First-principles data

Q: What does r²SCAN give for Al substituting for Ti at the (113) twin boundary in C54 TiSi2 (2.79 solute atoms per nm², with a the shortest axis and c the longest)?
A: The shortest aluminum-silicon distance is 2.52 angstrom, the shortest aluminum-titanium distance is 3.04 angstrom, the Bader-analysis charge state of the aluminum solute (negative = electrons gained) is 1.77 e and the segregation-induced normal expansion of the grain boundary, relative to the undecorated boundary is 0.08 angstrom.